DFT results

Within DFT (PBEsol), WRu5 (P-62m, no. 189) is found to have a volume per atom of 13.7 Å^3/atom. Within SevenNet-0 (machine-learned potential), Ru3AlCo3 (R3m, no. 160) (remark: not the ground state) is found to have a volume per atom of 12.6 Å^3/atom. ZrCo5 (F-43m) was studied in HSE06 hybrid DFT, where its volume per atom equals 13.4 Å^3/atom. Y4ZnPdAu2Al8 (Cm, no. 8) was studied in PET-OMat-S (machine-learned potential), where its volume per atom equals 19.4 Å^3/atom. Within PBEsol+D3(BJ), KLiTlSb (R3m, no. 160) is found to have a volume per atom of 29.1 Å^3/atom. NaHg2InS4 (Cm) was studied in AM05, where its volume per atom equals 26.5 Å^3/atom. GeTa2Se4 (C2/m, no. 12) was studied in DFT (PBEsol), where its volume per atom equals 20.9 Å^3/atom. C12H8N2Te4 (P-1, no. 2) (at 1 GPa) was studied in r²SCAN+D3(BJ), where its volume per atom equals 12.3 Å^3/atom. Zr3TiAs4 (P3m1, no. 156) was studied in DFT (PBEsol), where its volume per atom equals 19.1 Å^3/atom. HfCuSiP (P4/nmm, no. 129) was studied in r2SCAN meta-GGA, where its volume per atom equals 14.9 Å^3/atom. Within rev-vdW-DF2, HfO3 (Cmcm) (-1% biaxial strain in the (010) plane) is found to have a volume per atom of 11.6 Å^3/atom. Within HSE06+D3, C10H10O4Te2 (P-1, no. 2) (at 1.5 GPa) is found to have a volume per atom of 10.5 Å^3/atom.